DFT results

Q: What does r2SCAN-D4//PBE0-D3(BJ) give for the gas-phase reaction ZrCl3(NiPr2) → ZrCl3(NHiPr) + propene (remark: not checked against measurements)?
A: The activation enthalpy at 298 K (one step) is 248.7 kJ/mol.

Q: What does PBE0-D3(BJ) give for the gas-phase reaction Zr(NEt2)4 → ZrH(NEt2)3 + EtN=CHMe (remark: not checked against measurements; the saddle lies below the separated products)?
A: The activation enthalpy at 298 K (one step) is 165.3 kJ/mol and the activation entropy at 298 K and 1 bar (one step) is -17 J/(mol K).

Task: estimate the r2SCAN-D4//ωB97X-D3(BJ) result for the reaction Si(CH<sub>3</sub>)<sub>4</sub>(g) + Si<sub>2</sub>H<sub>6</sub>(g) → CH<sub>3</sub>Si(CH<sub>3</sub>)<sub>2</sub>SiH<sub>3</sub>(g) + SiH<sub>3</sub>CH<sub>3</sub>(g) (remark: not checked against measurements).
Answer: activation enthalpy at 298 K (from separated reactants, singlet path) 335.9 kJ/mol

Task: estimate the ωB97M(2)//PBE0-D3(BJ) result for the gas-phase reaction ZrMe4 + H2S → ZrMe3(SH) + CH4 (remark: not checked against measurements; the barrier from the reactants' complex may be much higher).
Answer: activation enthalpy at 298 K (one step, from separated reactants) 22.4 kJ/mol

Q: What does PBE0-D3(BJ)//ωB97X-D3(BJ) give for the gas-phase ligand exchange Cu(iPr-amd) + SiH2Cl2 → CuCl + SiH2ClN(C(CH3)(NCH(CH3)2))(CH(CH3)2) (iPr-amd: N,N'-diisopropylacetamidinate) (remark: not checked against measurements; the saddle lies below the separated products; a lower saddle may exist)?
A: The activation enthalpy at 298 K (from separated reactants, singlet path) is -52.7 kJ/mol.

Task: estimate the r2SCAN-D4//ωB97X-D3(BJ) result for the gas-phase reaction MoO2Br2 + SiCl(OSiH3)3 → MoO(OSi(OSiH3)3)Br2Cl (second reactant: a molecular model of a chloride; surface modeled: silica) (remark: not checked against measurements; another of the model's groups binds in the highest saddle, which may lie too low).
Answer: activation enthalpy at 298 K (from separated reactants, singlet path) 66.0 kJ/mol

Q: What does PW6B95-D3(BJ)//ωB97X-D3(BJ) give for the gas-phase oxidative addition Ir(EtCp) + CH3OH → IrH(CH3O)(EtCp) (remark: the same calculation in ωB97M-V missed its lab check on activation energies; strong spin-orbit coupling is left out)?
A: The activation enthalpy at 298 K (from separated reactants, triplet path) is -35.1 kJ/mol.

Q: What does r2SCAN-D4//PBE0-D3(BJ) give for the gas-phase reaction Pb(NEtMe)4 → Pb(NHMe)(NEtMe)3 + C2H4 (remark: not checked against measurements)?
A: The activation enthalpy at 298 K (one step) is 208.6 kJ/mol.

Q: What does PBE0-D3(BJ)//ωB97X-D3(BJ) give for the gas-phase abstraction Pt(MeCp)(CH3)3 + H → Pt(cyclo[C(CH2)CHCHCHCH])(CH3)3 + H2 (remark: the same calculation in ωB97M-V missed its lab check on activation energies)?
A: The activation enthalpy at 298 K (from separated reactants, doublet path) is 12.5 kJ/mol.

Task: estimate the ωB97M(2)//PBE0-D3(BJ) result for the gas-phase reaction Al(EtCp)I2 → AlHI2 + cyclo[C(CHCH3)CHCHCHCH] (remark: the same calculation in ωB97M-V missed its lab check on main-group barriers; the saddle lies below the separated products; a bond opens before this saddle, over an unknown barrier).
Answer: activation enthalpy at 298 K (one step) 191.0 kJ/mol

Q: What does r2SCAN-D4//PBE0-D3(BJ) give for the gas-phase reaction Mo(Me-amd)3 + H2 → MoH(Me-amd)2 + HMe-amd (Me-amd: N,N'-dimethylacetamidinato) (remark: not checked against measurements; oxidative addition wasn't searched)?
A: The activation enthalpy at 298 K (one step, from separated reactants) is 143.3 kJ/mol.

Q: What does ωB97M-V//PBE0-D3(BJ) give for the gas-phase reaction Sn(tBu)(NMe2)3 + H2O → Sn(tBu)(NMe2)2(OH) + HNMe2 (remark: not checked against measurements; the reactants first form a complex; the barrier from the reactants' complex may be much higher)?
A: The activation enthalpy at 298 K (one step, from separated reactants) is -5.7 kJ/mol, the Gibbs energy of activation at 298 K and 1 bar (one step, from separated reactants) is 45 kJ/mol, the Gibbs energy of activation at 500 K and 1 bar (one step, from separated reactants) is 77 kJ/mol and the Gibbs energy of activation at 700 K and 1 bar (one step, from separated reactants) is 109 kJ/mol.